Within GGA-PBEsol, neutral Lu on the Sc site in a sheet of ScLuS2Br2 (36-atom supercell, elemental reference states) is found to have an E_f of -0.31 eV.
Within r²SCAN, a Pt-for-Pd substitution (site 4 of 4) in tetragonal Pd9Sc2Te (space group P4/mmm) (11.1% Pt-doped) is found to have a lattice parameter a of 3.983 Å, a lattice parameter c of 12.13 Å, an average nearest-neighbor distance at the 12-coordinate dopant site of 2.846 Å and a ΔV_atom/V_atom of 0.153 %.
A (100)-oriented surface of tetragonal ordered MgS0.8Se0.2 (space group I4/mmm) (3.7 Å thin film) was studied in GGA-PBEsol, where its EA equals 3.39 eV.
A (11-20)-oriented surface of rhombohedral LaK3Br6 (space group R-3) (16.5 Å thin film) was studied in rev-vdW-DF2, where its EA equals 2.78 eV.
MgZn3Si4N8 (space group C2) was studied in HSE, where its average distance between Zn and its 4 nearest neighbours equals 2.056 Å and its average distance between Mg and its 4 nearest neighbours equals 2.060 Å.
Within r²SCAN, tetragonal Au5Cu3Sc2Ca6 (space group I4mm) is found to have a density ρ of 7.160 g/cm³, a ⟨dNN⟩ of 2.986 Å, a lattice parameter a of 4.949 Å, a lattice parameter c of 28.52 Å, an average distance between Au and its 8 nearest neighbours of 3.035 Å and an average distance between Cu and its 8 nearest neighbours of 3.042 Å.
Within HSE06+D3, a sheet of AsO2 (space group Pnma) (2 layers) is found to have a cleaving energy of 0.77 J/m^2.
A (11-20)-oriented surface of ilmenite-type nickel titanium trioxide (10.0 Å thin film) was studied in r²SCAN (remark: not the ground state), where its surface energy per unit area equals 1.58 J/m^2.
Within MEAM (force field), tetragonal Ni4Cr (space group I4/m) is found to have an elastic constant C44 of 117.4 GPa, a Poisson's ratio (Voigt–Reuss–Hill average) of 0.314, a vL (polycrystal) of 5.837 km/s, a speed of sound (shear waves, polycrystal) of 3.041 km/s and a Debye temperature (elastic) of 454.4 K.
Within GGA-PBEsol, a (10-10) film of CaPtAl (about 12 Å thick (on the ordered crystal's own axes), with Zr for the outermost Ca) is found to have a theoretical band-gap energy of 0.00 eV.
Within r2SCAN+D3(BJ)-ATM, a neutral Al self-interstitial in triclinic AlGa6As4Sb3 (space group P1) (28-atom supercell, elemental reference states) (remark: doubtful) is found to have an E_f of 3.08 eV.
Within HSE, a (100)-oriented surface of tetragonal SnTiZr (space group I4/mmm) (5.9 Å thin film) (remark: doubtful: it includes the strain energy of another functional's geometry) is found to have a surface energy per unit area of 1.90 J/m^2.
A (110)-oriented surface of orthorhombic CoFe7 (space group Fmmm) (5.9 Å thin film) was studied in PET-OMat-S (machine-learned potential), where its surface energy per unit area equals 2.45 J/m^2.
Within GGA-PBEsol, Al3As2Sb (space group P63mc) (remark: without LO-TO splitting) is found to have an ω_max(Γ) of 375 cm-1.
Ti2FePtSb2 (space group I-42d) was studied in r2SCAN+rVV10, where its cell volume per atom equals 18.1 Å3/atom.
tetragonal ordered Mg0.2Hg0.8O (space group I4/m) was studied in MACE-MPA-0 (machine-learned potential), where its cell volume per atom equals 14.6 Å3/atom.
Within HSE, a (10-10)-oriented surface of hexagonal Co3RuNb2 (space group P63/mmc) (8.2 Å thin film) is found to have a DOS near EF (about ±0.2 eV) of 0.457 states/eV per atom, an electron spin polarization in an energy window around EF of 19.79 % and a max. atomic spin moment ms of 2.144 Bohr magnetons.
Sc3Au2Al3Zn (space group Cm) was studied in MACE-MPA-0 (machine-learned potential), where its shear modulus (VRH average) equals 49.55 GPa, its VRH Young's modulus equals 124.5 GPa, its highest zone-center phonon frequency of the computed cell equals 325.0 cm-1, its Poisson's ratio (Voigt–Reuss–Hill average) equals 0.256, its vL (polycrystal) equals 4.721 km/s and its speed of sound (shear waves, polycrystal) equals 2.704 km/s.
The (100) surface of Hf2Rh2Au (space group P4/mbm) (11.0 Å film) was studied in HSE (remark: doubtful), where its DOS near EF (about ±0.2 eV) equals 0.408 states/eV per atom.
A (100)-oriented surface of tetragonal NbRuO4 (space group P-421m) (7.2 Å thin film) was studied in GGA-PBEsol, where its DOS near EF (about ±0.2 eV) equals 0.541 states/eV per atom.
Within GGA-PBEsol, a (110)-oriented surface of tetragonal InIr4Y5 (space group P4/mmm) (4.7 Å thin film) (remark: doubtful) is found to have a DOS near EF (about ±0.2 eV) of 0.611 states/eV per atom.
Within r²SCAN, orthorhombic SnZr4C2Sb (space group Amm2) is found to have a cell volume per atom of 18.1 Å3/atom.
Neutral Cu on the Fe site in tetragonal CuNi9Fe2 (space group P4/mmm) (48-atom supercell, elemental reference states) was studied in BEEF-vdW (remark: doubtful: it includes the strain energy of another functional's geometry), where its E_f equals 0.51 eV.
A (100)-oriented surface of tetragonal MgCaP (space group I4/mmm) (4.1 Å thin film) was studied in r²SCAN, where its EA equals 2.50 eV.